crystal & symmetry & system & method & remark & formation enthalpy [eV] \\
\hline
Al₃MnLa & Pm3̄m, #221 & neutral Al on the La site (AlLa), 40-site supercell, all Δμ = 0 relative to the elemental phases & DFT-HSE06 & doubtful: it includes the strain energy of another functional's geometry & 3.80 \\
Mg6Y2Zr & P6/mmm & neutral H interstitial, 27-atom cell, from the pure elements & PET-OMat-S (machine-learned potential) & - & -0.58 \\
ordered Ga₀.₆₂₅Al₀.₃₇₅As & P1, #1 & neutral Li interstitial defect (Liᵢ), 32-site supercell, all Δμ = 0 relative to the elemental phases & DFT-PBEsol & - & 0.11 \\
Sc4Ru2GaSn & R-3m & neutral Sc-on-Ga antisite, 32-atom cell, from the pure elements & PET-OMAD-S (machine-learned potential) & - & 1.69 \\
PtFe₂ & Pnma, #62 & neutral Pt vacancy (VPt), Fe-rich case, periodic cell with 24 atoms & r2SCAN+rVV10 & doubtful: it includes the strain energy of another functional's geometry & 2.18 \\
CoYF₅ & C2/c, #15 & neutral Co on the Y site (CoY), 28-site supercell, all Δμ = 0 relative to the elemental phases & DFT-PBEsol & - & 9.50 \\
ZnSnSeTe & - & neutral Zn vacancy (VZn) in a sheet, 36-site supercell, all Δμ = 0 relative to the elemental phases & PET-OMAD-S (machine-learned potential) & - & 1.23 \\
Ga₂Ba₃Si₂ & Immm, #71 & neutral Ga vacancy (VGa), 35-site supercell, all Δμ = 0 relative to the elemental phases & DFT-r2SCAN & - & 1.86 \\
GaAuSc & P6₃/mmc, #194 & neutral Ga on the Sc site (GaSc), 36-site supercell, all Δμ = 0 relative to the elemental phases & PET-OMat-S (machine-learned potential) & - & 1.70 \\
Pt₂RuNb & P4/mmm, #123 & neutral Nb on the Ru site (NbRu), 32-site supercell, all Δμ = 0 relative to the elemental phases & DFT-HSE06 & doubtful: it includes the strain energy of another functional's geometry & -0.06 \\
Nb2NiSi2 & Immm & neutral Ni-on-Nb antisite, 35-atom cell, from the pure elements & DFT-r2SCAN & - & 2.52 \\
ScTiSnN & P-3m1 & neutral Sn-on-Ti antisite, 32-atom cell, from the pure elements & DFT-PBEsol & - & 4.82 \\
IrHfGe & P6₃mc, #186 & neutral Hf vacancy (VHf), 36-site supercell, all Δμ = 0 relative to the elemental phases & SevenNet-l3i5 (machine-learned potential) & - & 3.08 \\
Al₂GaIn₃P₆ & Pm, #6 & neutral P vacancy (VP) (site 5 of 6), 24-site supercell, all Δμ = 0 relative to the elemental phases & DFT-PBEsol & - & 2.97 \\
Y₈CTe₃S₃ & R3̄m, #166 & neutral Y vacancy (VY) (3-fold site), 30-site supercell, all Δμ = 0 relative to the elemental phases & MACE-MPA-0 (machine-learned potential) & - & 1.57 \\
Al₃CuPd₂ & P3̄m1, #164 & neutral O interstitial defect (Oᵢ), 36-site supercell, all Δμ = 0 relative to the elemental phases & N12 & doubtful: it includes the strain energy of another functional's geometry & -1.21 \\
Pd₃Se₂ & R32, #155 & neutral Se self-interstitial (Seᵢ), Pd-rich case, periodic cell with 45 atoms & MS-B86bl & doubtful: it includes the strain energy of another functional's geometry & 2.53 \\
Ge3Bi2S6 & R3m & neutral S vacancy (site 1 of 6), 33-atom cell, from the pure elements & r2SCAN+rVV10 & - & 1.92 \\
AlCo₂Mo & Fm3̄m, #225 & neutral Al on the Co site (AlCo), 32-site supercell, all Δμ = 0 relative to the elemental phases & DFT-r2SCAN & doubtful: it includes the strain energy of another functional's geometry & 0.90 \\
CoMn₄Ti₅ & P4/mmm, #123 & neutral Ti vacancy (VTi) (site 2 of 3), 40-site supercell, all Δμ = 0 relative to the elemental phases & DFT-PBEsol & - & 4.52 \\
Zn₅AuNi₆ & P2/m, #10 & neutral Au on the Ni site (AuNi) (next to 2 Au, 4 Ni and 6 Zn), 24-site supercell, all Δμ = 0 relative to the elemental phases & rMS-RPBEl & doubtful: it includes the strain energy of another functional's geometry & 0.48 \\
Al₄In₄As₅Sb₃ & Cm, #8 & neutral Sb on the In site (SbIn) (site 3 of 4), 32-site supercell, all Δμ = 0 relative to the elemental phases & DFT-r2SCAN & doubtful & 2.00 \\
Cu₄Sr₂GeP₃ & P4̄m2, #115 & neutral P vacancy (VP) (5-fold site), 40-site supercell, all Δμ = 0 relative to the elemental phases & DFT-HSE06 & doubtful: it includes the strain energy of another functional's geometry & 2.28 \\
Pd₆ScLa & P4/mmm, #123 & neutral Sc on the La site (ScLa), 32-site supercell, all Δμ = 0 relative to the elemental phases & rev-vdW-DF2 & doubtful: it includes the strain energy of another functional's geometry & -0.42 \\
NaHSe & Ama2 & neutral Se vacancy, 24-atom cell, from the pure elements & DFT-PBEsol & - & 1.96 \\
InSc₂N₃ & Pmmm, #47 & neutral Sc on the In site (ScIn), 48-site supercell, all Δμ = 0 relative to the elemental phases & PET-OMat-S (machine-learned potential) & - & -4.69 \\
CaMgSc2Zn4 & R-3m & neutral Sc-on-Zn antisite (next to 3 Ca, 1 Mg, 4 Sc and 6 Zn), 32-atom cell, from the pure elements & DFT (LDA) & doubtful: it includes the strain energy of another functional's geometry & 1.05 \\
In₄Co₂Sc₃ & P6̄, #174 & neutral Sc on the In site (ScIn) (10-fold site), 27-site supercell, all Δμ = 0 relative to the elemental phases & r2SCAN+rVV10 & doubtful: it includes the strain energy of another functional's geometry & 0.07 \\
Sc₃Si & Pnma, #62 & neutral Sc vacancy (VSc) (3-fold site), Sc-rich case, periodic cell with 32 atoms & DFT-HSE06 & doubtful: it includes the strain energy of another functional's geometry & 2.32 \\
Mo₂W₂GeSi₇ & P4mm, #99 & neutral Ge vacancy (VGe), 48-site supercell, all Δμ = 0 relative to the elemental phases & DFT-HSE06 & doubtful: it includes the strain energy of another functional's geometry & 2.53 \\
Au₂Ba₅O₈ & I4/mmm, #139 & neutral O self-interstitial (Oᵢ), 30-site supercell, all Δμ = 0 relative to the elemental phases & DFT-PBEsol & - & 0.72 \\
MoNbS₂Se₂ & Imm2, #44 & neutral Nb vacancy (VNb) (next to 4 S and 2 Se), 24-site supercell, all Δμ = 0 relative to the elemental phases & rVV10 & - & 4.56 \\